First-principles data

Within TM, the (010) face of triclinic Mo2Ta3W2 in P-1, no. 2 (11.9 Å film) is found to have a DOS near E_F (about ±0.2 eV) of 0.810 states/eV per atom.